crystal  symmetry  theory  spin wave stiffness coefficient from exchange constants fitted to spin configurations [meV Å²]
F6 Nb1 V1  #2  r2SCAN+U fit to orders  38